crystal, symmetry, case, theory, remark, result
BeCN2, I-4m2, "N vacancy, in equilibrium with the phases into which the crystal would decompose", r²SCAN with HSE06 band edges, -, charge-state +1 formation energy (EF at the VB maximum) 0.58 eV; charge-state 0 formation energy (EF at the VB maximum) 3.96 eV; charge-state -1 formation energy (EF at the VB maximum) 7.95 eV; charge-state -2 formation energy (EF at the VB maximum) 11.45 eV; charge-state -3 formation energy (EF at the VB maximum) 16.28 eV
zinc blende CoN, -, "(3 3 1)-oriented surface, terminated by half a plane of N over half a plane of Co and N", r2SCAN, -, work function Φ 5.29 eV
Ti2AlC MAX phase, P6_3/mmc, dilute-limit Ir incorporation, r2SCAN, it replaces Al; with a chemical potential of -0.83 eV for the replaced atom, enthalpy of dissolution of the solute from its elemental form -0.47 eV
Ca4Ta2O9 (calcium tantalum oxide), P2_1/c, "F-on-O substitution (F_O), 4e site (0.2, 0.7, 0.63)", r²SCAN with HSE06 band edges, further charges may be stable, ZPL position for hole capture by a center of charge 0 4.83 eV; lattice relaxation energy for hole capture by the 0 charge state 1.07 eV; average phonon energy for hole capture in charge state 0 80 meV; Huang–Rhys factor (lower bound) for hole capture in the 0 charge state 13.4; classical activation energy for non-radiative capture of a hole by the defect with charge 0 3.32 eV; luminescence band maximum for radiative capture of a hole by the defect with charge 0 3.77 eV
LiTaF6 (lithium tantalum fluoride), R-3, "(11-26)-oriented surface, terminated by F over 2 F, from the bulk band edges", HSE06, -, ionisation energy 12.13 eV
magnesite (MgCO3), R-3c, "F-on-O substitution (F_O), at the chemical potential limit most favorable to the defect", r²SCAN with HSE06 band edges, -, charge-state +1 formation energy (EF at the VB maximum) -1.06 eV; charge-state 0 formation energy (EF at the VB maximum) 2.94 eV; charge-state -1 formation energy (EF at the VB maximum) 8.11 eV
stannite Cu2ZnSiTe4, -, Te vacancy (V_Te), DD-RSH-CAM, -, (1-/0) defect level above the top of the valence band 0.84 eV; (1-/0) defect level below the bottom of the conduction band 0.54 eV; (2-/1-) defect level above the top of the valence band 1.18 eV; (2-/1-) defect level below the bottom of the conduction band 0.19 eV
Sc0.5Hf0.5CoGe, Pnma, random alloy, r2SCAN, -, mean magnitude of ms(Sc) inside atomic spheres 0.10 Bohr magnetons; mean magnitude of ms(Hf) inside atomic spheres 0.08 Bohr magnetons; mean magnitude of ms(Co) inside atomic spheres 0.81 Bohr magnetons